binary-encounter-Bethe (BEB) theory on Hartree-Fock orbitals with an ωB97M-V threshold gives gaseous GaHI2 (name: hydridodiiodogallium) (remark: not checked against measurements) an electron collisional ionisation rate coefficient in a Maxwellian plasma with kT_e = 2 eV of 6.5e-16 m³/s, an electron collisional ionisation rate coefficient in a Maxwellian plasma with kT_e = 3 eV of 4.8e-15 m³/s, an electron collisional ionisation rate coefficient in a Maxwellian plasma with kT_e = 5 eV of 2.7e-14 m³/s and an electron collisional ionisation rate coefficient in a Maxwellian plasma with kT_e = 10 eV of 1.2e-13 m³/s.
binary-encounter-Bethe (BEB) theory on Hartree-Fock orbitals with an ωB97M-V threshold gives gaseous SbI2 (name: antimony diiodide) (remark: not checked against measurements) an electron collisional ionisation rate coefficient in a Maxwellian plasma with kT_e = 2 eV of 1e-15 m³/s, an electron collisional ionisation rate coefficient in a Maxwellian plasma with kT_e = 3 eV of 6.8e-15 m³/s, an electron collisional ionisation rate coefficient in a Maxwellian plasma with kT_e = 5 eV of 3.5e-14 m³/s and an electron collisional ionisation rate coefficient in a Maxwellian plasma with kT_e = 10 eV of 1.4e-13 m³/s.
binary-encounter-Bethe (BEB) theory on Hartree-Fock orbitals with an ωB97M-V threshold gives gaseous IF3 (name: iodine trifluoride) (remark: not checked against measurements) an electron collisional ionisation rate coefficient in a Maxwellian plasma with kT_e = 2 eV of 5.6e-17 m³/s, an electron collisional ionisation rate coefficient in a Maxwellian plasma with kT_e = 3 eV of 5.6e-16 m³/s, an electron collisional ionisation rate coefficient in a Maxwellian plasma with kT_e = 5 eV of 4.6e-15 m³/s and an electron collisional ionisation rate coefficient in a Maxwellian plasma with kT_e = 10 eV of 3.1e-14 m³/s.
binary-encounter-Bethe (BEB) theory on Hartree-Fock orbitals with an ωB97M-V threshold predicts that gaseous CdO (name: cadmium monoxide) (remark: not checked against measurements; spin-contaminated) has an electron collisional ionisation rate coefficient in a Maxwellian plasma with kT_e = 2 eV of 2.6e-16 m³/s, an electron collisional ionisation rate coefficient in a Maxwellian plasma with kT_e = 3 eV of 1.6e-15 m³/s, an electron collisional ionisation rate coefficient in a Maxwellian plasma with kT_e = 5 eV of 8.5e-15 m³/s and an electron collisional ionisation rate coefficient in a Maxwellian plasma with kT_e = 10 eV of 3.9e-14 m³/s.
binary-encounter-Bethe (BEB) theory on Hartree-Fock orbitals with an ωB97M-V threshold predicts that gaseous SnH2(AsH3) (name: (arsine)dihydridotin) (remark: not checked against measurements) has an electron collisional ionisation rate coefficient in a Maxwellian plasma with kT_e = 2 eV of 9.6e-16 m³/s, an electron collisional ionisation rate coefficient in a Maxwellian plasma with kT_e = 3 eV of 5.5e-15 m³/s, an electron collisional ionisation rate coefficient in a Maxwellian plasma with kT_e = 5 eV of 2.6e-14 m³/s and an electron collisional ionisation rate coefficient in a Maxwellian plasma with kT_e = 10 eV of 1e-13 m³/s.
binary-encounter-Bethe (BEB) theory on Hartree-Fock orbitals with an ωB97M-V threshold predicts that gaseous GeFBr2 (name: dibromofluorogermyl radical) (remark: not checked against measurements) has an electron collisional ionisation rate coefficient in a Maxwellian plasma with kT_e = 2 eV of 2.5e-16 m³/s, an electron collisional ionisation rate coefficient in a Maxwellian plasma with kT_e = 3 eV of 2.2e-15 m³/s, an electron collisional ionisation rate coefficient in a Maxwellian plasma with kT_e = 5 eV of 1.5e-14 m³/s and an electron collisional ionisation rate coefficient in a Maxwellian plasma with kT_e = 10 eV of 8e-14 m³/s.
binary-encounter-Bethe (BEB) theory on Hartree-Fock orbitals with an ωB97M-V threshold gives gaseous TeCl2 (name: tellurium dichloride) (remark: not checked against measurements) an electron collisional ionisation rate coefficient in a Maxwellian plasma with kT_e = 2 eV of 4.4e-16 m³/s, an electron collisional ionisation rate coefficient in a Maxwellian plasma with kT_e = 3 eV of 3.1e-15 m³/s, an electron collisional ionisation rate coefficient in a Maxwellian plasma with kT_e = 5 eV of 1.8e-14 m³/s and an electron collisional ionisation rate coefficient in a Maxwellian plasma with kT_e = 10 eV of 8.6e-14 m³/s.
binary-encounter-Bethe (BEB) theory on Hartree-Fock orbitals with an ωB97M-V threshold predicts that gaseous GaMe2(NSi2H6) (name: (disilylamido)dimethylgallium) (remark: not checked against measurements) has an electron collisional ionisation rate coefficient in a Maxwellian plasma with kT_e = 2 eV of 3.9e-16 m³/s, an electron collisional ionisation rate coefficient in a Maxwellian plasma with kT_e = 3 eV of 3.4e-15 m³/s, an electron collisional ionisation rate coefficient in a Maxwellian plasma with kT_e = 5 eV of 2.4e-14 m³/s and an electron collisional ionisation rate coefficient in a Maxwellian plasma with kT_e = 10 eV of 1.3e-13 m³/s.
binary-encounter-Bethe (BEB) theory on Hartree-Fock orbitals with an ωB97M-V threshold gives gaseous GeH2(SiH3) (name: dihydrido(silyl)germanium) (remark: not checked against measurements) an electron collisional ionisation rate coefficient in a Maxwellian plasma with kT_e = 2 eV of 4.8e-16 m³/s, an electron collisional ionisation rate coefficient in a Maxwellian plasma with kT_e = 3 eV of 3.1e-15 m³/s, an electron collisional ionisation rate coefficient in a Maxwellian plasma with kT_e = 5 eV of 1.7e-14 m³/s and an electron collisional ionisation rate coefficient in a Maxwellian plasma with kT_e = 10 eV of 7.7e-14 m³/s.
binary-encounter-Bethe (BEB) theory on Hartree-Fock orbitals with an ωB97M-V threshold gives gaseous Mo(EtCp)(CO)2 (name: dicarbonyl(ethylcyclopentadienyl)molybdenum) (remark: not checked against measurements; its ionization threshold is unsure; Hartree-Fock's electronic state may differ from DFT's) an electron collisional ionisation rate coefficient in a Maxwellian plasma with kT_e = 2 eV of 1.3e-15 m³/s, an electron collisional ionisation rate coefficient in a Maxwellian plasma with kT_e = 3 eV of 7.3e-15 m³/s, an electron collisional ionisation rate coefficient in a Maxwellian plasma with kT_e = 5 eV of 3.9e-14 m³/s and an electron collisional ionisation rate coefficient in a Maxwellian plasma with kT_e = 10 eV of 1.8e-13 m³/s.
binary-encounter-Bethe (BEB) theory on Hartree-Fock orbitals with an ωB97M-V threshold predicts that gaseous MoO2(OH) (name: hydroxodioxomolybdenum) (remark: not checked against measurements; Hartree-Fock's electronic state may differ from DFT's) has an electron collisional ionisation rate coefficient in a Maxwellian plasma with kT_e = 2 eV of 1.1e-16 m³/s, an electron collisional ionisation rate coefficient in a Maxwellian plasma with kT_e = 3 eV of 9.7e-16 m³/s, an electron collisional ionisation rate coefficient in a Maxwellian plasma with kT_e = 5 eV of 7.3e-15 m³/s and an electron collisional ionisation rate coefficient in a Maxwellian plasma with kT_e = 10 eV of 4.4e-14 m³/s.
binary-encounter-Bethe (BEB) theory on Hartree-Fock orbitals with an ωB97M-V threshold predicts that gaseous AlH2(SH) (name: dihydrido(sulfanyl)aluminium) (remark: not checked against measurements) has an electron collisional ionisation rate coefficient in a Maxwellian plasma with kT_e = 2 eV of 2.4e-16 m³/s, an electron collisional ionisation rate coefficient in a Maxwellian plasma with kT_e = 3 eV of 2.1e-15 m³/s, an electron collisional ionisation rate coefficient in a Maxwellian plasma with kT_e = 5 eV of 1.3e-14 m³/s and an electron collisional ionisation rate coefficient in a Maxwellian plasma with kT_e = 10 eV of 6.5e-14 m³/s.
binary-encounter-Bethe (BEB) theory on Hartree-Fock orbitals with an ωB97M-V threshold gives gaseous Ti(OtBu) (name: (tert-butoxo)titanium) (remark: not checked against measurements; Hartree-Fock's electronic state may differ from DFT's; a ground state's spin is unsure) an electron collisional ionisation rate coefficient in a Maxwellian plasma with kT_e = 2 eV of 2.2e-15 m³/s, an electron collisional ionisation rate coefficient in a Maxwellian plasma with kT_e = 3 eV of 8.9e-15 m³/s, an electron collisional ionisation rate coefficient in a Maxwellian plasma with kT_e = 5 eV of 3.5e-14 m³/s and an electron collisional ionisation rate coefficient in a Maxwellian plasma with kT_e = 10 eV of 1.3e-13 m³/s.
binary-encounter-Bethe (BEB) theory on Hartree-Fock orbitals with an ωB97M-V threshold gives gaseous SnMe2(OH)2 (name: dihydroxodimethyltin) (remark: not checked against measurements) an electron collisional ionisation rate coefficient in a Maxwellian plasma with kT_e = 2 eV of 1.8e-16 m³/s, an electron collisional ionisation rate coefficient in a Maxwellian plasma with kT_e = 3 eV of 1.7e-15 m³/s, an electron collisional ionisation rate coefficient in a Maxwellian plasma with kT_e = 5 eV of 1.3e-14 m³/s and an electron collisional ionisation rate coefficient in a Maxwellian plasma with kT_e = 10 eV of 7.8e-14 m³/s.
binary-encounter-Bethe (BEB) theory on Hartree-Fock orbitals with an ωB97M-V threshold gives gaseous LaH(NHMe)2 (name: hydridobis(methylamido)lanthanum) (remark: not checked against measurements; Hartree-Fock's electronic state may differ from DFT's) an electron collisional ionisation rate coefficient in a Maxwellian plasma with kT_e = 2 eV of 1.1e-15 m³/s, an electron collisional ionisation rate coefficient in a Maxwellian plasma with kT_e = 3 eV of 6.4e-15 m³/s, an electron collisional ionisation rate coefficient in a Maxwellian plasma with kT_e = 5 eV of 3.2e-14 m³/s and an electron collisional ionisation rate coefficient in a Maxwellian plasma with kT_e = 10 eV of 1.4e-13 m³/s.
binary-encounter-Bethe (BEB) theory on Hartree-Fock orbitals with an ωB97M-V threshold predicts that gaseous Ag(N2) (name: (dinitrogen)silver) (remark: not checked against measurements; Hartree-Fock's electronic state may differ from DFT's) has an electron collisional ionisation rate coefficient in a Maxwellian plasma with kT_e = 2 eV of 7.6e-16 m³/s, an electron collisional ionisation rate coefficient in a Maxwellian plasma with kT_e = 3 eV of 3.5e-15 m³/s, an electron collisional ionisation rate coefficient in a Maxwellian plasma with kT_e = 5 eV of 1.5e-14 m³/s and an electron collisional ionisation rate coefficient in a Maxwellian plasma with kT_e = 10 eV of 6e-14 m³/s.